Calculated properties

Task: estimate the MS0 result for AgBC4P2N2 (Cmm2).
Answer: formation energy 0.62 eV per atom

Q: What does DFT-HSE06 give for Cu$_4$Sc$_3$Si$_2$ (P$\bar{6}$2m, No. 189)?
A: The formation energy is -0.56 eV per atom.